Computed values

crystal  symmetry  system  method  result
tetragonal barium calcium tungstate  I4/m  -  DFT (PBEsol)  bulk modulus 123 GPa
β-silver telluride(010)  -  6.6 Å film  DFT (LDA)  ionisation energy 5.02 eV
alpha-boron suboxide  -  -  DFT (PBEsol)  formation energy from the elements -0.73 eV/atom
orthorhombic PtIrSi<sub>2</sub>(100)  Pmn2<sub>1</sub>  7.1 Å film  DFT (PBEsol)  surface formation energy 2.19 J/m^2
Sr2HfTiO6  Fm-3m  -  DFT (PBEsol)  mass per unit volume 6.484 g/cm³; average distance from each atom to its closest neighbor 2.133 Å; a 7.988 Å; mean separation ⟨d⟩ between titanium and its 6 closest neighbors 1.948 Å; mean separation ⟨d⟩ between hafnium and its 6 closest neighbors 2.046 Å
rhombohedral CrCl3  R-3  sheet, 2 layers  DFT (LDA)  ionisation energy 6.32 eV
monoclinic Hf<sub>3</sub>S<sub>5</sub>Te  Cm  two-dimensional (2D) nanosheet, 1 layer  r2SCAN+rVV10  ionisation energy 5.14 eV
Li4ZnCdCl8  F-43m  -  DFT (PBE)  formation energy from the elements -1.53 eV/atom